First-principles data

Formula	Symmetry	Theory	Remark	Result
MoNb4Ta2	P-1	r²SCAN	-	elastic stiffness constant C24 -6.1 GPa; elastic stiffness constant C25 -15.7 GPa; elastic stiffness constant C26 1.8 GPa; elastic stiffness constant C34 4.8 GPa; elastic stiffness constant C35 15.9 GPa; elastic stiffness constant C36 -8.2 GPa
InZr4	Imma	r²SCAN	-	elastic stiffness constant C44 20.4 GPa; elastic stiffness constant C55 32.1 GPa; elastic stiffness constant C66 38.8 GPa
Au3Cu12Pd	P4/mmm	r²SCAN	-	elastic stiffness constant C11 209 GPa; elastic stiffness constant C12 137 GPa; elastic stiffness constant C13 144 GPa; elastic stiffness constant C33 206 GPa; elastic stiffness constant C44 86.4 GPa; elastic stiffness constant C66 77.5 GPa
ordered SrSn0.5Ge0.5Se2	P2/m	r²SCAN+rVV10	-	elastic stiffness constant C46 17.8 GPa
C7H5BrN2	P21/c	r²SCAN+rVV10	-	elastic stiffness constant C44 12.1 GPa; elastic stiffness constant C55 5.8 GPa; elastic stiffness constant C66 4.6 GPa; elastic stiffness constant C15 3.1 GPa; elastic stiffness constant C25 -1.2 GPa; elastic stiffness constant C35 0.9 GPa
AgScSe3Sn	Cmcm	r²SCAN	-	elastic stiffness constant C11 74.6 GPa; elastic stiffness constant C12 20.1 GPa; elastic stiffness constant C13 29.3 GPa; elastic stiffness constant C22 38.9 GPa; elastic stiffness constant C23 30.7 GPa; elastic stiffness constant C33 148 GPa
Al3NiY3Zn2	P-62m	r²SCAN	-	elastic stiffness constant C11 141 GPa; elastic stiffness constant C12 40.2 GPa; elastic stiffness constant C13 70.8 GPa; elastic stiffness constant C33 119 GPa; elastic stiffness constant C44 80.1 GPa
C28H32CdN2O4P2S4	P-1	r²SCAN+rVV10	-	elastic stiffness constant C24 -2.7 GPa; elastic stiffness constant C25 0.5 GPa; elastic stiffness constant C26 -0.7 GPa; elastic stiffness constant C34 -4.5 GPa; elastic stiffness constant C35 11.0 GPa; elastic stiffness constant C36 -1.9 GPa
neodymium oxytelluride (Nd2O2Te)	I4/mmm	r²SCAN	-	elastic stiffness constant C11 173 GPa; elastic stiffness constant C12 42.8 GPa; elastic stiffness constant C13 41.4 GPa; elastic stiffness constant C33 119 GPa; elastic stiffness constant C44 22.4 GPa; elastic stiffness constant C66 55.1 GPa
MnRh3	Pm-3m	r²SCAN	-	elastic stiffness constant C11 317 GPa; elastic stiffness constant C12 171 GPa; elastic stiffness constant C44 154 GPa
AuGa4PdY2	Amm2	r²SCAN	-	elastic stiffness constant C44 47.8 GPa; elastic stiffness constant C55 65.4 GPa; elastic stiffness constant C66 80.7 GPa
AuBLa2Pd6	C2/m	r²SCAN	-	elastic stiffness constant C46 -22.0 GPa
CuSn2Y	P4/nmm	r²SCAN	-	elastic stiffness constant C11 133 GPa; elastic stiffness constant C12 53.8 GPa; elastic stiffness constant C13 45.5 GPa; elastic stiffness constant C33 91.5 GPa; elastic stiffness constant C44 34.3 GPa; elastic stiffness constant C66 52.4 GPa
ordered Cs0.25Rb0.75Br	Cmmm	r²SCAN+rVV10	-	elastic stiffness constant C44 3.2 GPa; elastic stiffness constant C55 17.7 GPa; elastic stiffness constant C66 3.2 GPa
MnPdSb4	P2/m	r²SCAN	-	elastic stiffness constant C44 28.1 GPa; elastic stiffness constant C55 52.6 GPa; elastic stiffness constant C66 42.6 GPa; elastic stiffness constant C15 1.1 GPa; elastic stiffness constant C25 -2.7 GPa; elastic stiffness constant C35 0.2 GPa
Au3Cu4Zn2	P-1	r²SCAN	-	elastic stiffness constant C11 204 GPa; elastic stiffness constant C12 134 GPa; elastic stiffness constant C13 103 GPa; elastic stiffness constant C22 196 GPa; elastic stiffness constant C23 120 GPa; elastic stiffness constant C33 213 GPa
AsLiNPa	P4/nmm	r²SCAN	-	elastic stiffness constant C11 242 GPa; elastic stiffness constant C12 51.6 GPa; elastic stiffness constant C13 48.4 GPa; elastic stiffness constant C33 121 GPa; elastic stiffness constant C44 55.9 GPa; elastic stiffness constant C66 92.1 GPa
Ba3BiO6	P21/c	r²SCAN	-	elastic stiffness constant C44 28.8 GPa; elastic stiffness constant C55 24.9 GPa; elastic stiffness constant C66 32.9 GPa; elastic stiffness constant C15 -7.1 GPa; elastic stiffness constant C25 10.0 GPa; elastic stiffness constant C35 -6.1 GPa
C22H24N4O4Zn	P-1	r²SCAN+rVV10	-	elastic stiffness constant C44 11.6 GPa; elastic stiffness constant C55 15.8 GPa; elastic stiffness constant C66 13.7 GPa; elastic stiffness constant C14 -8.5 GPa; elastic stiffness constant C15 -4.8 GPa; elastic stiffness constant C16 8.2 GPa
Sc4PdZn2In	R-3m	r²SCAN	-	elastic stiffness constant C11 152 GPa; elastic stiffness constant C12 64.6 GPa; elastic stiffness constant C13 45.0 GPa; elastic stiffness constant C33 172 GPa; elastic stiffness constant C44 38.2 GPa; elastic stiffness constant C14 -16.4 GPa
Au2Mg5Y	Immm	r²SCAN	-	elastic stiffness constant C44 19.2 GPa; elastic stiffness constant C55 47.4 GPa; elastic stiffness constant C66 42.8 GPa
Ga2Se2S	Cc	r²SCAN	-	elastic stiffness constant C46 -0.9 GPa
CoHf4Ni	I422	r²SCAN	-	elastic stiffness constant C11 187 GPa; elastic stiffness constant C12 165 GPa; elastic stiffness constant C13 85.5 GPa; elastic stiffness constant C33 153 GPa; elastic stiffness constant C44 39.6 GPa; elastic stiffness constant C66 38.9 GPa
Na2U(PO4)2	P-3	r²SCAN+U	-	elastic stiffness constant C15 0.0 GPa
Co3RuS8	R-3	r²SCAN	-	elastic stiffness constant C15 -16.1 GPa
La2Pt3Zn2	Cmcm	r²SCAN	-	elastic stiffness constant C11 148 GPa; elastic stiffness constant C12 79.0 GPa; elastic stiffness constant C13 98.2 GPa; elastic stiffness constant C22 158 GPa; elastic stiffness constant C23 77.0 GPa; elastic stiffness constant C33 129 GPa
Sc6Te2W	P-62m	r²SCAN	-	elastic stiffness constant C11 119 GPa; elastic stiffness constant C12 53.6 GPa; elastic stiffness constant C13 44.6 GPa; elastic stiffness constant C33 91.9 GPa; elastic stiffness constant C44 54.1 GPa
Ir2NbSb2Sc	Pmn21	r²SCAN	-	elastic stiffness constant C11 262 GPa; elastic stiffness constant C12 103 GPa; elastic stiffness constant C13 115 GPa; elastic stiffness constant C22 258 GPa; elastic stiffness constant C23 114 GPa; elastic stiffness constant C33 252 GPa
CNb2Sb2	R-3m	r²SCAN+rVV10	elastically unstable	elastic stiffness constant C11 185 GPa; elastic stiffness constant C12 74.5 GPa; elastic stiffness constant C13 18.2 GPa; elastic stiffness constant C33 55.7 GPa; elastic stiffness constant C44 -1.0 GPa; elastic stiffness constant C14 -1.2 GPa
Mg2ZrIn3	Cmmm	r²SCAN	-	elastic stiffness constant C44 51.0 GPa; elastic stiffness constant C55 53.1 GPa; elastic stiffness constant C66 42.0 GPa
O3PrV	P21/c	r²SCAN+U	-	elastic stiffness constant C46 -4.2 GPa
Fe3Ni13	P-6m2	r²SCAN	-	elastic stiffness constant C11 363 GPa; elastic stiffness constant C12 150 GPa; elastic stiffness constant C13 118 GPa; elastic stiffness constant C33 402 GPa; elastic stiffness constant C44 83.2 GPa